{"formula": "ordered Hf₀.₅Ti₀.₅Tl₂Al₃", "sg": "#121", "xc": "HSE06", "electronic density of states near the Fermi level (within about 0.4 eV) [states/eV per atom]": 0.343}
{"formula": "ordered Ta₂V₃Ge₀.₅Si₀.₅", "sg": "#164", "case": "biaxially strained by +2% in the (0001) plane", "xc": "PBEsol", "electronic density of states near the Fermi level (within about 0.4 eV) [states/eV per atom]": 1.099, "E_strain [meV/atom]": 11.19, "average in-plane stress (tensile positive) [GPa]": 5.564}
{"formula": "NbGeSi₂O₈", "sg": "#6", "xc": "LAK", "electronic density of states near the Fermi level (within about 0.4 eV) [states/eV per atom]": 0.097}
{"formula": "Mo₃PtS₄Te₄", "sg": "#10", "xc": "rev-vdW-DF2", "electronic density of states near the Fermi level (within about 0.4 eV) [states/eV per atom]": 0.447}
{"formula": "La₂NiSb", "sg": "#62", "case": "uniaxial strain ∥ [001]: +1%", "xc": "PBEsol", "electronic density of states near the Fermi level (within about 0.4 eV) [states/eV per atom]": 0.838, "E_strain [meV/atom]": 0.385, "uniaxial stress (tension positive) [GPa]": 0.477}
{"formula": "Pd7AuIn4", "sg": "P-6m2", "case": "on the lattice of Ni7AuIn4", "xc": "r2SCAN", "electronic density of states near the Fermi level (within about 0.4 eV) [states/eV per atom]": 0.305}
{"formula": "YLu5Ru4Ni2", "sg": "I4/mmm", "xc": "HSEsol", "electronic density of states near the Fermi level (within about 0.4 eV) [states/eV per atom]": 0.347}
{"formula": "ordered NbS₀.₅Se₀.₅Te", "sg": "#156", "case": "ordered P3m1 structure with 27% unlike-atom pairs", "xc": "LDA", "electronic density of states near the Fermi level (within about 0.4 eV) [states/eV per atom]": 0.800}
{"formula": "GdScCu₄", "sg": "#53", "xc": "r2SCAN", "electronic density of states near the Fermi level (within about 0.4 eV) [states/eV per atom]": 0.638, "degree of spin polarisation around EF [%]": 1.44, "maximum atom-resolved spin moment [μB]": 6.896}
{"formula": "VMoB₂", "sg": "#6", "xc": "GAM", "electronic density of states near the Fermi level (within about 0.4 eV) [states/eV per atom]": 0.453}
{"formula": "Ni₂Pd₈Ga", "sg": "#12", "case": "FM", "xc": "PBEsol", "electronic density of states near the Fermi level (within about 0.4 eV) [states/eV per atom]": 1.249, "degree of spin polarisation around EF [%]": -33.60, "maximum atom-resolved spin moment [μB]": 0.783}
{"formula": "LuSe5", "sg": "Cmcm", "case": "at 3 GPa", "xc": "vdW-DF-C09", "electronic density of states near the Fermi level (within about 0.4 eV) [states/eV per atom]": 0.454}
{"formula": "Ta₆Pt₇", "sg": "#166", "xc": "HISS", "electronic density of states near the Fermi level (within about 0.4 eV) [states/eV per atom]": 0.575}
{"formula": "CuBa₂Fe₂N₃", "sg": "#15", "xc": "PBEsol", "electronic density of states near the Fermi level (within about 0.4 eV) [states/eV per atom]": 0.484, "maximum atom-resolved spin moment [μB]": 1.748}
{"formula": "SrMn₂N₃", "sg": "#63", "xc": "PBEsol", "electronic density of states near the Fermi level (within about 0.4 eV) [states/eV per atom]": 0.576}
{"formula": "BaCoC₂O₆", "sg": "#166", "case": "ISPIN = 1", "xc": "PBEsol", "electronic density of states near the Fermi level (within about 0.4 eV) [states/eV per atom]": 0.401, "ΔE vs. the FM-initialized calculation [meV per Co atom]": 680.1}
{"formula": "NbW3S4Se4", "sg": "P-6m2", "case": "-2% biaxial strain in the (0001) plane", "xc": "TM", "electronic density of states near the Fermi level (within about 0.4 eV) [states/eV per atom]": 0.253}
{"formula": "Ta₂Nb₂Ru₅Co", "sg": "#12", "xc": "HSE06", "electronic density of states near the Fermi level (within about 0.4 eV) [states/eV per atom]": 0.311}
{"formula": "Mg₈Pt₄Pd₂ZnCu", "sg": "#10", "xc": "BEEF-vdW", "electronic density of states near the Fermi level (within about 0.4 eV) [states/eV per atom]": 0.351}
{"formula": "WNb₃S₇Te", "sg": "#6", "case": "(001) plane strained biaxially by +2.4%, remaining dimensions unchanged", "xc": "rev-vdW-DF2", "electronic density of states near the Fermi level (within about 0.4 eV) [states/eV per atom]": 0.622, "E_strain [meV/atom]": 15.06, "average in-plane stress (tensile positive) [GPa]": 5.010}
{"formula": "NbSTe", "sg": "#8", "xc": "r2SCAN", "remark": "doubtful: the average over energy may be far from the value at the Fermi level itself, and can even change the other way", "electronic density of states near the Fermi level (within about 0.4 eV) [states/eV per atom]": 0.627}
{"formula": "PbBi3O7", "sg": "C2221", "xc": "OFR2", "remark": "doubtful: the average over energy may be far from the value at the Fermi level itself, and can even change the other way", "electronic density of states near the Fermi level (within about 0.4 eV) [states/eV per atom]": 0.298}
{"formula": "Nb₃TiSi₂Sn₂", "sg": "#156", "xc": "AM05", "electronic density of states near the Fermi level (within about 0.4 eV) [states/eV per atom]": 0.527}
{"formula": "MgMnCu4Zn2", "sg": "P4/mmm", "xc": "vdW-DF2", "electronic density of states near the Fermi level (within about 0.4 eV) [states/eV per atom]": 0.406, "maximum atom-resolved spin moment [μB]": 3.540}
{"formula": "TiSn3S7Te", "sg": "P3m1", "case": "+2.4% uniaxial strain along [11-20], other dimensions held", "xc": "LDA", "remark": "doubtful: the average over energy may be far from the value at the Fermi level itself, and can even change the other way", "electronic density of states near the Fermi level (within about 0.4 eV) [states/eV per atom]": 0.309}
{"formula": "Pb₃Nb₂TiO₉", "sg": "#164", "xc": "WC", "electronic density of states near the Fermi level (within about 0.4 eV) [states/eV per atom]": 0.320}
{"formula": "Mo₆Pt₇", "sg": "#166", "xc": "OFR2", "electronic density of states near the Fermi level (within about 0.4 eV) [states/eV per atom]": 0.873}
{"formula": "Ag₈CuSn₃", "sg": "#156", "case": "0.5 GPa", "xc": "optB86b-vdW", "remark": "doubtful", "electronic density of states near the Fermi level (within about 0.4 eV) [states/eV per atom]": 0.362}
{"formula": "Co₂Pt₂Ni₃Al₇", "sg": "#123", "xc": "r2SCAN+rVV10", "electronic density of states near the Fermi level (within about 0.4 eV) [states/eV per atom]": 0.430}
{"formula": "Mo₂Ti₃Hf₂N₇", "sg": "#160", "case": "fixed Cr₂Ti₃Hf₂N₇ cell", "xc": "r2SCAN", "electronic density of states near the Fermi level (within about 0.4 eV) [states/eV per atom]": 0.439}
{"formula": "Au₃Ag₄Pd₂In₃", "sg": "#156", "xc": "r2SCAN", "electronic density of states near the Fermi level (within about 0.4 eV) [states/eV per atom]": 0.311}
{"formula": "Ni₂PdCuIn₈", "sg": "#89", "xc": "optPBE-vdW", "electronic density of states near the Fermi level (within about 0.4 eV) [states/eV per atom]": 0.475}